Formula	Case	Method	Adsorbate net charge from Bader analysis [e]	Vacuum-level change caused by the adsorbate [eV]
MoF6 on chlorinated rutile TiO2(110) (2.6 terminal Cl and 2.6 bridging Cl per nm²)	undissociated, 0.87 molecules/nm²	r²SCAN+rVV10	-0.08	-0.47